Relaxed structures from a DFT study of La on Zr's site next to Y on Zr's site in ZrSiO4 (I41/amd)

They can include metastable forms and reference structures, such as a clean host or a free molecule. Learned potentials proposed many of the starting structures, and made any amorphous part.

A periodic cell (LaO120Si30YZr28, net moment 2 μB), relaxed in HSE06:
180
Lattice="-9.9233 3.3078 -8.9489 3.3078 9.9233 8.9489 9.9233 -3.3078 -8.9489" pbc="T T T"
O 0.037 0.841 -16.087
O 1.182 3.271 -14.318
O 1.196 -0.03 -13.793
Zr 3.302 -0.004 -13.418
Si -0.065 3.308 -13.329
O -3.386 2.086 -12.973
O 3.352 2.035 -12.873
O -0.039 2.097 -12.25
O -0.037 4.541 -12.278
Zr -0.008 0.026 -11.874
Si -3.332 3.315 -11.921
Si 3.316 3.301 -11.876
O 4.521 -0.053 -11.5
O 2.077 -0.024 -11.503
O 2.093 6.667 -11.481
O -4.541 3.321 -10.839
O -2.119 3.317 -10.845
O 2.091 3.299 -10.814
O 4.536 3.291 -10.804
Zr -6.613 3.27 -10.463
Si 3.295 -0.026 -10.444
Zr -0.01 3.323 -10.406
Si 3.317 6.638 -10.428
O 6.6 -1.218 -10.032
O -0.01 1.224 -9.989
O 6.579 1.208 -10.034
O 0.013 5.413 -10
O -3.335 1.23 -9.371
O 3.279 1.194 -9.379
O -3.294 5.41 -9.364
O 3.323 5.389 -9.386
O 3.323 7.833 -9.304
Si 6.516 -0.005 -8.959
Zr 3.313 3.257 -8.961
Zr -3.328 3.313 -8.947
Si 0.041 6.628 -8.943
O -7.852 3.242 -8.575
O -5.427 3.311 -8.533
O -1.224 3.331 -8.524
O 1.217 3.316 -8.516
O 5.403 3.295 -8.512
O 1.193 0.008 -7.872
O 5.284 -0.014 -7.917
O -1.173 6.638 -7.863
O 1.25 6.593 -7.868
O 5.405 6.585 -7.897
O 7.661 -0.006 -7.838
Zr 3.264 -0.032 -7.46
Si -6.652 3.258 -7.465
Si -0.004 3.326 -7.458
Si 6.63 3.292 -7.457
Zr 3.358 6.474 -7.496
Zr -3.21 6.619 -7.437
O 3.309 2.055 -7.054
O 3.309 4.475 -7.052
O -3.331 2.117 -7.047
O -3.3 4.536 -7.046
O 3.08 8.41 -6.688
O 6.614 -2.098 -6.379
O -0.012 2.112 -6.391
O 6.616 2.087 -6.374
O -6.654 4.425 -6.359
O 0.013 4.546 -6.388
O 6.643 4.509 -6.387
O 0.034 8.714 -6.397
Zr -0.018 0.009 -5.979
Zr 6.569 -0.003 -5.956
Si -3.32 3.324 -5.97
Si 3.319 3.256 -5.984
Zr 0.021 6.641 -5.965
Zr 6.648 6.593 -5.964
Y -6.594 6.607 -5.854
Si 3.268 9.822 -5.859
O 4.497 -0.03 -5.563
O 4.577 6.522 -5.551
O -4.399 6.613 -5.602
O 2.16 6.684 -5.553
O 2.07 -0.022 -5.549
O -2.009 6.621 -5.525
O 8.583 -0.028 -5.366
O -4.529 3.307 -4.891
O -2.098 3.325 -4.914
O 2.098 3.289 -4.934
O 4.532 3.291 -4.914
O 8.716 3.33 -4.883
O -2.097 9.906 -4.898
O 2.065 9.989 -4.821
Si 3.291 -0.026 -4.487
Zr -0.008 3.32 -4.507
Zr 6.637 3.299 -4.475
Si -3.252 6.614 -4.476
Si 3.396 6.63 -4.464
Zr -0.027 9.943 -4.458
O -0.002 1.227 -4.08
O 0.068 5.431 -4.077
O 6.61 7.82 -4.059
O 0.029 7.852 -4.072
O 6.557 1.227 -4.035
O 6.644 5.386 -4.048
O -6.579 7.881 -3.915
O -3.305 1.228 -3.395
O 3.303 1.198 -3.437
O -3.285 5.401 -3.406
O 3.295 5.4 -3.44
O 9.903 5.416 -3.401
O -3.3 7.826 -3.404
O 3.361 7.844 -3.406
Zr 3.311 3.294 -3.061
Zr -3.319 3.311 -2.99
Zr 9.933 3.319 -2.97
Si 0.026 6.641 -2.991
Si 6.62 6.608 -2.985
Zr -3.316 9.908 -2.984
O 1.228 3.321 -2.65
O -1.219 3.337 -2.626
O 5.405 3.318 -2.566
O 7.842 3.305 -2.561
O -1.229 9.909 -2.562
O 1.201 9.929 -2.54
O -5.389 9.984 -2.54
O 1.216 -0.045 -1.979
O -1.205 6.644 -1.94
O 5.4 6.593 -1.919
O 7.828 6.62 -1.903
O 1.243 6.677 -1.929
Si 0.014 3.341 -1.578
Si 6.624 3.313 -1.498
Zr -3.295 6.606 -1.489
Zr 3.312 6.633 -1.498
Zr 9.907 6.623 -1.501
Si -0.018 9.928 -1.483
O 3.306 2.07 -1.171
O 3.327 4.528 -1.174
O 9.935 4.536 -1.062
O -3.309 8.693 -1.08
O 3.297 8.717 -1.061
O -3.286 11.12 -1.077
O 0.026 2.038 -0.616
O 0.04 4.59 -0.571
O 6.646 4.524 -0.419
O -0.012 8.72 -0.409
O 6.573 8.683 -0.42
Zr -0.005 0.03 -0.159
Si 3.401 3.3 -0.16
Zr 0.013 6.636 -0.007
Zr 6.615 6.612 0.002
Si -3.294 9.904 -0.009
Si 3.287 9.929 0.014
O -2.09 6.608 0.402
O 2.108 6.627 0.396
O 4.524 6.6 0.408
O 8.715 6.625 0.42
O 11.15 6.611 0.386
O 4.646 3.285 0.866
O 2.34 3.31 1.028
O -2.09 9.909 1.07
O 2.07 9.948 1.074
La -0.001 3.266 1.519
Si 3.309 6.643 1.491
Si 9.943 6.624 1.48
Zr -0.007 9.957 1.492
O 6.634 5.391 1.907
O 0.018 5.56 1.873
O 6.593 7.81 1.909
O 0.007 7.939 1.949
O 3.3 7.883 2.528
O -3.352 11.946 2.535
O 3.314 5.479 2.6
Si 6.608 6.602 2.985
Si 0.01 6.706 2.993
O -1.214 9.96 3.41
O 1.215 9.965 3.411
O 5.402 6.612 4.065
O 1.213 6.656 4.084
Zr 3.306 6.609 4.472
Si 0.001 9.942 4.478
O 3.294 8.706 4.847
O 6.624 8.69 5.543
Si 3.301 9.917 5.907
O 2.083 9.892 6.979

A periodic cell (LaO120Si30YZr28, net moment 2 μB), relaxed in HSE06:
180
Lattice="-9.9233 3.3078 -8.9489 3.3078 9.9233 8.9489 9.9233 -3.3078 -8.9489" pbc="T T T"
O 0.033 0.838 -16.084
O 1.175 3.266 -14.298
O 1.191 -0.025 -13.787
Zr 3.298 -0.001 -13.417
Si -0.079 3.308 -13.324
O -3.385 2.09 -12.96
O 3.35 2.035 -12.87
O -0.049 4.541 -12.27
O -0.063 2.099 -12.239
Zr -0.012 0.023 -11.867
Si -3.344 3.324 -11.916
Si 3.31 3.303 -11.876
O 2.072 -0.019 -11.499
O 4.517 -0.05 -11.5
O 2.089 6.669 -11.477
O -4.551 3.322 -10.832
O -2.138 3.348 -10.826
O 2.084 3.3 -10.814
O 4.528 3.294 -10.802
Zr -6.624 3.269 -10.464
Si 3.291 -0.018 -10.443
Zr -0.015 3.323 -10.402
Si 3.314 6.64 -10.425
O 6.599 -1.213 -10.032
O -0.017 1.223 -9.983
O 6.575 1.212 -10.036
O 0.017 5.415 -9.996
O -3.339 1.228 -9.368
O 3.275 1.201 -9.378
O -3.371 5.446 -9.359
O 3.319 5.392 -9.383
O 3.32 7.835 -9.3
Si 6.517 0 -8.957
Zr 3.307 3.261 -8.959
Zr -3.342 3.291 -8.938
Si 0.051 6.631 -8.942
O -7.859 3.239 -8.574
O -5.433 3.302 -8.529
O -1.233 3.338 -8.521
O 1.209 3.318 -8.515
O 5.397 3.298 -8.51
O 1.19 0.008 -7.868
O 5.281 -0.009 -7.919
O -1.164 6.629 -7.864
O 1.255 6.598 -7.863
O 5.403 6.583 -7.893
O 7.662 -0.002 -7.837
Zr 3.264 -0.025 -7.458
Si -6.661 3.254 -7.463
Si -0.011 3.329 -7.455
Si 6.625 3.295 -7.457
Zr 3.359 6.474 -7.49
Zr -3.18 6.64 -7.421
O 3.303 2.058 -7.051
O -3.285 4.537 -7.053
O -3.337 2.116 -7.046
O 3.303 4.476 -7.049
O 3.082 8.411 -6.682
O 6.614 -2.097 -6.373
O -0.02 2.113 -6.39
O 6.611 2.091 -6.372
O -6.66 4.42 -6.357
O 0.01 4.548 -6.385
O 6.639 4.511 -6.384
O 0.029 8.714 -6.396
Zr -0.02 0.009 -5.977
Zr 6.574 0 -5.959
Si -3.321 3.33 -5.972
Si 3.313 3.259 -5.979
Zr 0.028 6.642 -5.956
Zr 6.645 6.593 -5.96
Y -6.619 6.601 -5.858
Si 3.265 9.825 -5.853
O 4.497 -0.03 -5.562
O -4.404 6.624 -5.623
O 2.068 -0.019 -5.546
O 4.575 6.517 -5.542
O -2.01 6.629 -5.517
O 2.159 6.681 -5.547
O 8.573 -0.021 -5.363
O -4.532 3.312 -4.895
O -2.101 3.327 -4.913
O 2.091 3.291 -4.929
O 4.526 3.295 -4.91
O 8.711 3.332 -4.875
O -2.099 9.91 -4.895
O 2.061 9.988 -4.816
Si 3.291 -0.024 -4.487
Zr -0.013 3.322 -4.504
Zr 6.63 3.301 -4.477
Si -3.267 6.621 -4.481
Si 3.392 6.627 -4.456
Zr -0.03 9.947 -4.453
O -0.006 1.228 -4.078
O 0.064 5.434 -4.074
O 6.603 7.823 -4.059
O 0.032 7.855 -4.068
O 6.542 1.234 -4.03
O 6.65 5.388 -4.041
O -6.584 7.882 -3.914
O -3.307 1.231 -3.395
O 3.303 1.2 -3.437
O -3.301 5.405 -3.413
O 3.288 5.4 -3.427
O 9.897 5.417 -3.398
O -3.316 7.83 -3.407
O 3.358 7.843 -3.4
Zr 3.3 3.295 -3.05
Zr -3.324 3.314 -2.991
Zr 9.932 3.319 -2.966
Si 0.023 6.643 -2.987
Si 6.62 6.615 -2.983
Zr -3.32 9.91 -2.981
O -1.226 3.339 -2.628
O 1.219 3.33 -2.646
O 5.396 3.348 -2.57
O -1.233 9.908 -2.558
O 7.835 3.29 -2.548
O 1.197 9.927 -2.534
O -5.393 9.986 -2.538
O 1.21 -0.048 -1.979
O 5.4 6.597 -1.916
O 7.83 6.641 -1.905
O -1.213 6.651 -1.942
O 1.239 6.674 -1.922
Si 0.003 3.344 -1.576
Si 6.608 3.366 -1.505
Zr -3.302 6.607 -1.491
Zr 3.31 6.62 -1.489
Zr 9.904 6.629 -1.498
Si -0.023 9.923 -1.48
O 3.265 2.061 -1.175
O 3.354 4.514 -1.154
O 9.935 4.539 -1.059
O -3.313 8.693 -1.079
O 3.294 8.713 -1.057
O -3.291 11.119 -1.074
O 0.016 2.037 -0.619
O 0.02 4.595 -0.572
O 6.693 4.558 -0.423
O -0.016 8.718 -0.403
O 6.569 8.693 -0.419
Zr -0.011 0.033 -0.158
Si 3.382 3.274 -0.139
Zr 0.007 6.631 -0.003
Zr 6.616 6.628 0.002
Si -3.297 9.903 -0.006
Si 3.284 9.926 0.018
O -2.096 6.613 0.403
O 2.106 6.622 0.402
O 4.524 6.598 0.411
O 8.714 6.634 0.425
O 11.147 6.612 0.39
O 4.758 3.104 0.754
O 2.357 3.349 1.05
O -2.092 9.909 1.072
O 2.065 9.947 1.077
La 0.022 3.265 1.517
Si 3.309 6.641 1.494
Si 9.941 6.627 1.484
Zr -0.009 9.95 1.5
O 6.626 5.4 1.913
O 0.007 5.56 1.877
O 6.591 7.817 1.912
O 0.002 7.938 1.956
O 3.292 7.882 2.53
O -3.361 11.943 2.536
O 3.339 5.477 2.602
Si 6.604 6.612 2.99
Si 0.004 6.703 2.999
O -1.217 9.961 3.413
O 1.211 9.965 3.414
O 1.21 6.649 4.086
O 5.4 6.624 4.07
Zr 3.305 6.607 4.474
Si -0.002 9.943 4.482
O 3.288 8.706 4.847
O 6.621 8.692 5.545
Si 3.295 9.917 5.907
O 2.077 9.892 6.979

A periodic cell (LaO120Si30YZr28, charge -1, net moment 1 μB), relaxed in HSE06:
180
Lattice="-9.9233 3.3078 -8.9489 3.3078 9.9233 8.9489 9.9233 -3.3078 -8.9489" pbc="T T T"
O 0.002 1.023 -16.034
O 1.188 3.316 -14.316
O 1.204 -0.041 -13.823
Zr 3.298 -0.002 -13.418
Si -0.066 3.316 -13.338
O -3.373 2.084 -12.978
O 3.346 2.039 -12.869
O -0.045 2.09 -12.276
O -0.044 4.54 -12.273
Zr -0.006 0.006 -11.925
Si -3.335 3.312 -11.923
Si 3.315 3.305 -11.873
O 2.072 -0.022 -11.51
O 4.516 -0.042 -11.495
O 2.091 6.634 -11.499
O -4.543 3.316 -10.843
O -2.119 3.318 -10.849
O 2.086 3.308 -10.816
O 4.534 3.298 -10.802
Zr -6.627 3.277 -10.454
Si 3.286 -0.013 -10.443
Zr -0.01 3.314 -10.41
Si 3.317 6.611 -10.444
O 6.587 -1.214 -10.026
O -0.013 1.223 -10.005
O 6.576 1.212 -10.031
O 0.01 5.41 -9.997
O -3.323 1.234 -9.381
O 3.268 1.207 -9.378
O -3.287 5.411 -9.365
O 3.318 5.386 -9.381
O 3.317 7.816 -9.362
Si 6.506 0 -8.956
Zr -3.323 3.318 -8.952
Si -0.024 0.008 -8.946
Zr 3.311 3.289 -8.944
Si 0.032 6.629 -8.946
O -7.823 3.278 -8.553
O -5.407 3.312 -8.53
O -1.225 3.319 -8.522
O 1.211 3.311 -8.512
O 5.406 3.294 -8.511
O 1.187 0.009 -7.875
O 5.273 -0.006 -7.916
O -1.177 6.633 -7.866
O 1.242 6.616 -7.876
O 5.41 6.58 -7.887
O 7.647 0.005 -7.832
Zr 3.255 -0.015 -7.46
Si -6.624 3.267 -7.454
Si -0.007 3.318 -7.452
Si 6.628 3.299 -7.453
Zr 3.334 6.575 -7.472
Zr -3.205 6.624 -7.428
O 3.322 4.499 -7.054
O -3.329 2.123 -7.045
O 3.303 2.071 -7.046
O -3.296 4.54 -7.04
O 3.316 8.577 -6.998
O 6.601 -2.098 -6.373
O -0.012 2.104 -6.381
O 6.612 2.094 -6.369
O 0 4.535 -6.384
O 6.64 4.514 -6.382
O 0.018 8.709 -6.393
O -6.622 4.434 -6.349
Zr -0.023 0.01 -5.961
Zr 6.569 -0.001 -5.953
Si -3.318 3.328 -5.965
Si 3.316 3.288 -5.986
Zr 0.059 6.625 -5.957
Zr 6.625 6.602 -5.964
Si 3.308 9.811 -5.958
Y -6.591 6.613 -5.85
O 4.493 -0.021 -5.558
O -4.394 6.618 -5.593
O 2.066 -0.017 -5.546
O -2.003 6.621 -5.524
O 2.116 6.585 -5.545
O 4.548 6.575 -5.546
O 8.576 0.004 -5.365
O -4.523 3.311 -4.883
O -2.097 3.32 -4.907
O 2.096 3.302 -4.929
O 4.528 3.301 -4.909
O 8.713 3.342 -4.882
O -2.09 9.91 -4.897
O 2.09 9.889 -4.885
Si 3.286 -0.021 -4.483
Zr -0.008 3.313 -4.491
Zr 6.63 3.304 -4.471
Si -3.24 6.616 -4.473
Si 3.333 6.607 -4.481
Zr 0 9.929 -4.474
O -0.002 1.216 -4.052
O 0.026 5.408 -4.052
O 0.029 7.841 -4.067
O 6.611 7.825 -4.055
O 6.548 1.229 -4.032
O 6.628 5.392 -4.048
O -6.572 7.881 -3.918
O -3.305 1.229 -3.388
O 3.293 1.201 -3.432
O -3.28 5.404 -3.4
O 3.318 5.395 -3.42
O 9.906 5.419 -3.402
O -3.294 7.829 -3.402
O 3.326 7.824 -3.409
Zr 3.307 3.301 -3.055
Zr -3.318 3.312 -2.984
Zr 9.933 3.319 -2.971
Si 0.014 6.63 -2.988
Si 6.619 6.613 -2.983
Zr -3.309 9.912 -2.985
O -1.223 3.313 -2.613
O 1.228 3.307 -2.639
O 5.406 3.32 -2.562
O 7.84 3.308 -2.562
O -1.221 9.911 -2.567
O 1.209 9.936 -2.565
O -5.386 9.955 -2.556
O 1.222 -0.054 -1.937
O 5.402 6.605 -1.913
O 7.83 6.62 -1.905
O -1.212 6.659 -1.93
O 1.237 6.668 -1.93
Si 0.012 3.31 -1.561
Si 6.626 3.315 -1.495
Zr -3.3 6.611 -1.486
Zr 3.311 6.636 -1.508
Zr 9.925 6.625 -1.493
Si -0.006 9.934 -1.495
O 3.33 2.076 -1.167
O 3.326 4.533 -1.162
O 9.928 4.533 -1.07
O -3.307 8.697 -1.079
O 3.295 8.719 -1.074
O -3.291 11.123 -1.074
O 0.031 2.023 -0.591
O 0.032 4.597 -0.591
O 6.644 4.528 -0.417
O 0.003 8.726 -0.42
O 6.566 8.694 -0.421
Si 3.416 3.303 -0.153
Zr 0.012 6.643 -0.016
Zr 6.613 6.62 0
Si -3.299 9.907 -0.004
Zr -6.613 13.208 -0.016
O -2.091 6.618 0.408
O 2.107 6.639 0.396
O 4.524 6.611 0.412
O 8.705 6.626 0.423
O 11.133 6.612 0.407
O 4.648 3.305 0.884
O 2.347 3.302 1.031
O -2.086 9.914 1.066
O 2.07 9.952 1.07
La -0.004 3.311 1.509
Si 9.926 6.621 1.49
Si 3.308 6.652 1.491
Zr -0.008 9.97 1.489
O 6.636 5.4 1.908
O 0.015 5.6 1.867
O 6.597 7.821 1.91
O 0.003 7.968 1.955
O 3.298 7.89 2.535
O -3.318 11.953 2.54
O 3.312 5.486 2.597
Si 6.616 6.611 2.985
Si 0.006 6.734 2.994
O -1.224 9.967 3.415
O 1.21 9.976 3.415
O 5.406 6.62 4.06
O 1.211 6.67 4.08
Zr 3.309 6.613 4.474
Si -0.007 9.947 4.481
O 3.293 8.707 4.875
O 6.619 8.693 5.544
Si 3.301 9.913 5.958
O 2.082 9.886 7.023

A periodic cell (LaO120Si30YZr28, charge -1, net moment 1 μB), relaxed in HSE06:
180
Lattice="-9.9233 3.3078 -8.9489 3.3078 9.9233 8.9489 9.9233 -3.3078 -8.9489" pbc="T T T"
O -0.002 1.018 -16.033
O 1.184 3.308 -14.296
O 1.203 -0.041 -13.819
Zr 3.297 -0.002 -13.418
Si -0.077 3.313 -13.333
O -3.37 2.084 -12.967
O 3.348 2.036 -12.865
O -0.065 2.089 -12.266
O -0.054 4.537 -12.266
Zr -0.006 0.002 -11.921
Si -3.342 3.318 -11.919
Si 3.312 3.304 -11.872
O 2.071 -0.02 -11.508
O 4.516 -0.043 -11.496
O 2.091 6.634 -11.498
O -4.549 3.316 -10.836
O -2.133 3.344 -10.832
O 2.082 3.307 -10.816
O 4.531 3.298 -10.801
Zr -6.635 3.272 -10.456
Si 3.287 -0.008 -10.443
Zr -0.011 3.311 -10.408
Si 3.318 6.611 -10.442
O 6.59 -1.212 -10.027
O -0.016 1.22 -10
O 6.577 1.213 -10.035
O 0.019 5.409 -9.995
O -3.323 1.23 -9.379
O 3.268 1.211 -9.378
O -3.353 5.443 -9.357
O 3.319 5.386 -9.38
O 3.319 7.816 -9.36
Si 6.513 0.002 -8.954
Zr -3.333 3.296 -8.945
Zr 3.31 3.291 -8.943
Si 0.049 6.629 -8.946
O -7.827 3.272 -8.552
O -5.41 3.303 -8.527
O -1.229 3.324 -8.521
O 1.208 3.31 -8.511
O 5.404 3.294 -8.511
O 1.188 0.007 -7.872
O 5.274 -0.004 -7.92
O -1.162 6.622 -7.867
O 1.253 6.617 -7.872
O 5.413 6.575 -7.885
O 7.652 0.006 -7.834
Zr 3.259 -0.011 -7.459
Si -6.628 3.261 -7.453
Si -0.01 3.318 -7.45
Si 6.628 3.298 -7.454
Zr 3.34 6.573 -7.468
Zr -3.167 6.64 -7.415
O 3.32 4.498 -7.051
O -3.331 2.12 -7.046
O 3.301 2.072 -7.044
O -3.277 4.538 -7.047
O 3.319 8.572 -6.991
O 6.605 -2.101 -6.368
O -0.016 2.103 -6.381
O 6.611 2.095 -6.369
O 0 4.535 -6.382
O 6.64 4.513 -6.381
O 0.016 8.705 -6.392
O -6.626 4.426 -6.347
Zr -0.021 0.008 -5.96
Zr 6.578 -0.001 -5.958
Si -3.315 3.33 -5.968
Si 3.314 3.288 -5.982
Zr 6.627 6.599 -5.961
Si 3.307 9.809 -5.955
Y -6.614 6.604 -5.851
Zr 0.068 6.624 -5.95
O 4.497 -0.024 -5.56
O -4.397 6.625 -5.617
O 2.068 -0.018 -5.545
O -2.001 6.626 -5.517
O 2.12 6.581 -5.539
O 4.552 6.566 -5.539
O 8.57 0.006 -5.364
O -4.523 3.312 -4.889
O -2.097 3.318 -4.908
O 2.094 3.301 -4.926
O 4.526 3.302 -4.907
O 8.712 3.341 -4.875
O -2.088 9.91 -4.896
O 2.09 9.885 -4.882
Si 3.291 -0.022 -4.485
Zr -0.009 3.312 -4.489
Zr 6.627 3.302 -4.474
Si -3.253 6.62 -4.481
Si 3.336 6.603 -4.474
Zr 0.001 9.931 -4.47
O -0.001 1.215 -4.051
O 0.026 5.409 -4.051
O 0.035 7.841 -4.064
O 6.609 7.825 -4.057
O 6.538 1.233 -4.029
O 6.638 5.391 -4.043
O -6.573 7.879 -3.917
O -3.303 1.229 -3.389
O 3.298 1.2 -3.434
O -3.293 5.405 -3.41
O 3.314 5.392 -3.41
O 9.905 5.416 -3.4
O -3.307 7.83 -3.407
O 3.329 7.82 -3.403
Zr -3.319 3.312 -2.986
Zr 3.301 3.299 -3.047
Zr 9.936 3.315 -2.969
Si 0.015 6.63 -2.985
Si 6.623 6.617 -2.982
Zr -3.31 9.911 -2.984
O -1.226 3.312 -2.617
O 1.222 3.314 -2.637
O 5.401 3.342 -2.566
O 7.838 3.292 -2.551
O -1.221 9.907 -2.564
O 1.209 9.931 -2.56
O -5.386 9.955 -2.556
O 1.219 -0.06 -1.939
O 5.406 6.606 -1.912
O 7.836 6.637 -1.907
O -1.216 6.661 -1.934
O 1.236 6.662 -1.925
Si 0.005 3.309 -1.56
Si 6.615 3.36 -1.501
Zr -3.303 6.61 -1.489
Zr 3.313 6.622 -1.501
Zr 9.926 6.628 -1.491
Si -0.007 9.926 -1.493
O 3.284 2.064 -1.172
O 3.359 4.517 -1.147
O 9.932 4.533 -1.068
O -3.308 8.694 -1.08
O 3.297 8.712 -1.07
O -3.292 11.119 -1.073
O 0.024 2.019 -0.596
O 0.017 4.597 -0.593
O 6.691 4.558 -0.423
O 0.003 8.722 -0.416
O 6.566 8.701 -0.421
Si 3.393 3.276 -0.137
Zr 0.01 6.635 -0.013
Zr 6.619 6.633 -0.001
Si -3.297 9.903 -0.003
Si 3.285 9.926 0.006
Zr -6.616 13.208 -0.015
O -2.093 6.62 0.406
O 2.108 6.629 0.401
O 4.528 6.606 0.413
O 8.708 6.631 0.426
O 11.133 6.608 0.409
O 4.759 3.113 0.768
O 2.374 3.353 1.056
O -2.084 9.911 1.066
O 2.07 9.948 1.072
La 0.025 3.307 1.506
Si 3.311 6.647 1.493
Si 9.928 6.62 1.493
Zr -0.007 9.962 1.494
O 6.632 5.404 1.911
O 0.004 5.597 1.869
O 6.599 7.825 1.911
O 0.004 7.964 1.961
O 3.294 7.886 2.535
O -3.321 11.947 2.541
O 3.343 5.482 2.601
Si 6.617 6.617 2.988
Si 0.004 6.728 2.998
O -1.222 9.966 3.416
O 1.211 9.974 3.417
O 5.409 6.629 4.064
O 1.212 6.659 4.08
Zr 3.312 6.609 4.475
Si -0.005 9.945 4.482
O 3.291 8.705 4.874
O 6.621 8.692 5.544
Si 3.299 9.91 5.957
O 2.08 9.883 7.022

A periodic cell (LaO120Si30YZr28, charge +1, net moment 3 μB), relaxed in DD-r2SCAN (25.7% exact exchange):
180
Lattice="-9.8774 3.2925 -8.9279 3.2925 9.8774 8.9279 9.8774 -3.2925 -8.9279" pbc="T T T"
O 0.043 0.849 -16.042
O 1.194 3.166 -14.132
O 1.183 -0.018 -13.759
Zr 3.28 -0.019 -13.394
Si -0.202 3.3 -13.22
O -3.348 2.088 -12.94
O 3.238 2.052 -12.875
O -0.058 2.075 -12.228
O -0.078 4.538 -12.243
Si -3.33 3.309 -11.889
Si 3.273 3.302 -11.855
O 2.054 -0.026 -11.472
O 4.483 -0.018 -11.487
O 2.079 6.632 -11.445
O -4.53 3.306 -10.813
O -2.116 3.327 -10.817
O 2.057 3.305 -10.797
O 4.499 3.258 -10.808
Si 3.27 -0.015 -10.424
Zr -6.597 3.25 -10.44
Si 3.302 6.604 -10.401
Zr -0.013 3.314 -10.337
O 6.552 -1.202 -10.01
O -0.019 1.217 -9.961
O 6.535 1.211 -10.014
O 0.027 5.393 -9.967
O -3.323 1.226 -9.351
O 3.248 1.198 -9.366
O 3.314 5.358 -9.368
O -3.372 5.423 -9.334
O 3.308 7.793 -9.284
Si 6.477 0.005 -8.944
Zr 3.299 3.242 -8.939
Zr -3.332 3.278 -8.917
Si 0.071 6.607 -8.925
O -7.83 3.215 -8.548
O -5.411 3.291 -8.504
O -1.226 3.329 -8.494
O 1.204 3.301 -8.485
O 5.375 3.282 -8.498
O 1.179 0.005 -7.858
O 5.255 -0.002 -7.899
O -1.135 6.602 -7.852
O 1.27 6.573 -7.857
O 5.381 6.557 -7.879
O 7.622 0.001 -7.835
Zr 3.35 6.43 -7.47
Zr 3.235 -0.027 -7.446
Si -6.635 3.241 -7.448
Si -0.01 3.315 -7.429
Si 6.594 3.278 -7.444
Zr -3.123 6.612 -7.414
O 3.29 2.042 -7.033
O -3.327 2.109 -7.028
O 3.295 4.445 -7.031
O -3.266 4.522 -7.036
O 3.08 8.401 -6.69
O 6.587 -2.079 -6.367
O -0.024 2.102 -6.38
O 6.575 2.077 -6.367
O -6.644 4.41 -6.353
O 0.016 4.531 -6.373
O 6.603 4.488 -6.379
O 0.039 8.679 -6.385
Zr -0.027 0.011 -5.965
Zr 6.504 0.004 -5.962
Si 3.299 3.235 -5.965
Si -3.307 3.319 -5.962
Zr 6.613 6.558 -5.951
Y -6.462 6.575 -5.873
Zr 0.064 6.613 -5.94
Si 3.25 9.801 -5.837
O -4.337 6.59 -5.606
O 2.05 -0.018 -5.53
O 4.465 -0.03 -5.545
O 4.554 6.491 -5.527
O -1.967 6.605 -5.503
O 2.159 6.646 -5.54
O 8.558 0.005 -5.393
O -4.519 3.317 -4.897
O -2.094 3.312 -4.91
O 2.081 3.271 -4.924
O 4.506 3.272 -4.903
O 8.669 3.319 -4.87
O -2.087 9.869 -4.894
O 2.05 9.942 -4.812
Si 3.263 -0.024 -4.475
Zr -0.013 3.311 -4.496
Zr 6.596 3.288 -4.468
Si -3.206 6.594 -4.467
Si 3.368 6.581 -4.451
Zr -0.034 9.898 -4.445
O -0.011 1.228 -4.065
O 0.068 5.407 -4.054
O 6.522 1.225 -4.025
O 6.618 5.361 -4.031
O 0.047 7.821 -4.049
O 6.571 7.786 -4.045
O -6.556 7.846 -3.925
O -3.299 1.234 -3.398
O 3.284 1.193 -3.429
O -3.266 5.383 -3.413
O 3.278 5.366 -3.418
O 9.848 5.4 -3.396
O -3.281 7.798 -3.405
O 3.339 7.796 -3.4
Zr -3.31 3.305 -2.991
Zr 3.285 3.276 -3.042
Zr 9.883 3.335 -2.955
Si 0.028 6.612 -2.978
Si 6.587 6.581 -2.976
Zr -3.304 9.866 -2.976
Zr 3.276 9.859 -2.906
O -1.227 3.327 -2.623
O 1.214 3.314 -2.638
O 5.367 3.331 -2.556
O -1.226 9.87 -2.551
O 7.8 3.272 -2.536
O -5.368 9.936 -2.533
O 1.195 9.886 -2.524
O 1.2 -0.048 -1.98
O -1.204 6.622 -1.939
O 1.235 6.64 -1.914
O 5.374 6.561 -1.915
O 7.794 6.61 -1.908
Si -0.002 3.33 -1.586
Si 6.577 3.346 -1.5
Zr -3.282 6.578 -1.492
Zr 3.296 6.578 -1.483
Zr 9.855 6.608 -1.495
Si -0.023 9.881 -1.477
O 3.239 2.045 -1.151
O 3.324 4.489 -1.134
O 9.899 4.526 -1.055
O -3.299 8.65 -1.072
O -3.275 11.068 -1.07
O 3.276 8.667 -1.05
O 0.008 2.03 -0.63
O 0.014 4.567 -0.574
O 6.671 4.534 -0.424
O -0.017 8.678 -0.41
O 6.546 8.654 -0.43
Zr -0.013 0.019 -0.166
Si 3.341 3.255 -0.128
Zr 0.012 6.606 -0.001
Zr 6.587 6.597 0
Si -3.28 9.857 -0.008
Si 3.262 9.879 0.015
O -2.077 6.569 0.412
O 2.094 6.59 0.406
O 4.504 6.562 0.417
O 8.676 6.604 0.427
O 11.102 6.589 0.394
O 4.735 3.097 0.757
O 2.345 3.336 1.079
O -2.081 9.864 1.063
O 2.05 9.899 1.067
La 0.005 3.236 1.456
Si 3.292 6.609 1.49
Si 9.898 6.6 1.48
Zr -0.013 9.904 1.494
O 6.598 5.372 1.911
O 0.051 5.499 1.912
O 6.559 7.782 1.908
O -0.003 7.883 1.943
O 3.277 7.842 2.522
O -3.347 11.895 2.532
O 3.312 5.444 2.588
Si 6.575 6.582 2.979
Si 0.007 6.669 2.995
O -1.215 9.914 3.405
O 1.201 9.915 3.406
O 1.204 6.62 4.081
O 5.374 6.588 4.05
Zr 3.293 6.59 4.463
Si -0.007 9.904 4.467
O 3.269 8.669 4.839
O 6.585 8.65 5.525
Si 3.275 9.876 5.891
O 2.063 9.847 6.957
